| compound | symmetry | theory | calculated band gap [eV] |
|---|---|---|---|
| InAsSe3 | Cmc21 | HSE06 | 1.2 |
| AlSiTe | R-3m | HSE06 | 1.5 |